Computed values

Within B3PW91, Sn2PbTeO4Br2 (Amm2) (remark: doubtful: it includes the strain energy of another functional's geometry) is found to have an energy of mixing from Pb3TeO4Br2 and Sn3TeO4Br2 in the Amm2 structure of 7.026 meV/atom. Pb2SnTeO4Br2 (Amm2) was studied in MACE-MPA-0 (machine-learned potential) (remark: doubtful: the cell and its end members may not have kept one structure), where its energy of mixing from Pb3TeO4Br2 and Sn3TeO4Br2 in the Amm2 structure equals -19.26 meV/atom.